Simulation summary

## In5CoFe4 (P4/mmm)
SevenNet-l3i5 (machine-learned potential) results
heat of formation: 0.27 eV per atom

## Co2WHf3Ge3 (Amm2)
SevenNet-0 (machine-learned potential) results
remark: doubtful: it relaxed to a cell whose proportions differ from the given one's by over 8%
heat of formation: -0.60 eV per atom

## InIr2Ti2 (P4/mbm)
LDA results
remark: doubtful: it includes the strain energy of another functional's geometry
heat of formation: -0.67 eV per atom

## OsLa5Se4 (I4/m)
LDA results
remark: doubtful: it includes the strain energy of another functional's geometry
heat of formation: -1.56 eV per atom

## Ti5TaC4 (P3m1)
MACE-MPA-0 (machine-learned potential) results
heat of formation: -0.69 eV per atom

## MnAl2Mg2S6 (C2/m)
PBEsol results
heat of formation: -1.10 eV per atom

## Al5InNP3As2 (Pm)
LDA results
remark: doubtful: it includes the strain energy of another functional's geometry
heat of formation: -0.47 eV per atom

## TlLiO (Pmmn)
rVV10 results
heat of formation: -1.34 eV per atom

## SnCoAu2 (F-43m)
PBEsol results
heat of formation: 0.17 eV per atom

## IrBaK2O4 (I-4m2)
optB88-vdW results
remark: doubtful: it includes the strain energy of another functional's geometry
heat of formation: -1.92 eV per atom

## Zr4Al (I4/mmm)
PBEsol results
heat of formation: -0.16 eV per atom

## Sn3Ge12Pb (P3m1)
WC results
remark: doubtful: it includes the strain energy of another functional's geometry
heat of formation: 0.10 eV per atom

## Sn2Pb7 (P-31m)
r²SCAN results
heat of formation: 0.04 eV per atom

## SmNaSe2 (R-3m)
PET-OMat-S (machine-learned potential) results
heat of formation: -1.70 eV per atom

## PdNi3 (I4/mmm)
PET-OMat-S (machine-learned potential) results
heat of formation: 0.03 eV per atom

## Ga4NAs2Sb (R3m)
AM05 results
remark: doubtful: it includes the strain energy of another functional's geometry
heat of formation: -0.08 eV per atom